DFT results

According to r²SCAN, Be-doped GaP (F-43m, 3.9×10²⁰ cm⁻³, 1.56% of Ga sites substituted) (neutral dopants in a periodic supercell, undoped r2SCAN lattice parameters, without SOC) (remark: not checked against measurements) has a Fermi level below the valence band edge (undoped host with as many holes in rigid bands) of 0.137 eV and a density of states at the Fermi level (undoped host with as many holes in rigid bands) of 4.3e+21 per eV per cm³.
According to r2SCAN with semicore states, a Zn atom (bonded to 4 O at 1.96 to 2.07 Å) in amorphous In-Zn-O with In:Zn = 1:5 (quenched structure 5, no defects) (remark: such values missed their lab check; a learned potential made the glass) has a quadrupole coupling C_Q of ⁶⁷Zn of 16.8 MHz.